Computed values

HfSnTe4 (hafnium tin telluride) (I-4) ((001)-plane biaxial strain: +2.4%, cell clamped out of plane) was studied in CHGNet 0.3.0 (machine-learned potential), where its strain-induced change in total energy equals 4.563 meV atom⁻¹ and its average in-plane stress (tensile positive) equals 0.636 GPa. Within SevenNet-l3i5 (machine-learned potential), Ag2Cu3Se4 (silver copper selenide) (P-43m) (+1.6% isotropic strain within the (001) plane) is found to have a strain-induced change in total energy of 0.769 meV atom⁻¹ and an average in-plane stress (tensile positive) of 0.373 GPa. ordered Sn0.5Ge0.4Si0.1 (Cm) (+3% uniaxial strain parallel to [010]) was studied in PET-OMat-S (machine-learned potential), where its strain-induced change in total energy equals 5.555 meV atom⁻¹ and its uniaxial stress σ (positive in tension) equals 2.024 GPa. cubic SrNbO3 (+1% uniaxial strain parallel to [001]) was studied in PET-OMat-S (machine-learned potential), where its strain-induced change in total energy equals 1.117 meV atom⁻¹ and its uniaxial stress σ (positive in tension) equals 2.618 GPa. Within MACE-MPA-0 (machine-learned potential), ordered CdSe0.5S0.5 (Pmn2_1) (+1% isotropic strain within the (001) plane) is found to have a strain-induced change in total energy of 0.586 meV atom⁻¹ and an average in-plane stress (tensile positive) of 0.330 GPa. ordered In0.5Al0.5Sb (Pmn2_1) ((100)-plane biaxial strain: +1.5%, cell clamped out of plane) was studied in SevenNet-l3i5 (machine-learned potential), where its strain-induced change in total energy equals 4.141 meV atom⁻¹ and its average in-plane stress (tensile positive) equals 1.295 GPa. Within EAM (force field), NiFe (P2/m) (+0.75% shear strain between [100] and [010]) is found to have a strain-induced change in total energy of 0.476 meV atom⁻¹ and a σ_shear of 1.919 GPa. Within PET-OMat-S (machine-learned potential), Zr4Al2CN (P-3m1) (-4.5% uniaxial strain parallel to [11-20]) is found to have a strain-induced change in total energy of 23.53 meV atom⁻¹ and a uniaxial stress σ (positive in tension) of -10.10 GPa.